Simulation summary

1. Cl-doped Σ5 (210)[001] symmetric tilt grain boundary of bcc W, 0.90 nm² per solute atom: r²SCAN (remark: only its sign was checked against measurements; the fracture surfaces are metastable) Rice-Wang change in the work of separation per solute atom (negative if embrittling) (solute left where the cleavage finds it) -4.42 eV, change in the work of separation per area (solute left where the cleavage finds it) -0.79 J/m²
2. Co substituting for Si at the (112)[1-10] symmetric tilt grain boundary in C11b WSi2, one solute atom per 0.82 nm²: GGA-PBEsol (remark: not checked against measurements) Rice-Wang change in the work of separation per solute atom (negative if embrittling) (solute left where the cleavage finds it) 0.74 eV
3. Y-doped Σ11 (332)[1-10] symmetric tilt grain boundary in bcc Mo, 0.93 nm² per solute atom: GGA-PBEsol (remark: only its sign in r2SCAN was checked against measurements) Rice-Wang change in the work of separation per solute atom (negative if embrittling) (solute left where the cleavage finds it) -1.08 eV
4. palladium impurity at the CSL Σ7 (21-30)[0001] symmetric tilt boundary in close-packed hexagonal ruthenium, 0.61 nm² per solute atom: r²SCAN (remark: only its sign was checked against measurements; the host has moments that may be an artifact) Rice-Wang change in the work of separation per solute atom (negative if embrittling) (solute at its most stable site on either fracture surface) -0.66 eV, change in the work of separation per area (solute at its most stable site on either fracture surface) -0.17 J/m²